Simulation summary

With DFT (r2SCAN), we obtain for SrZrF6 [Cmme] an electron effective mass m* of 10.00 m_e.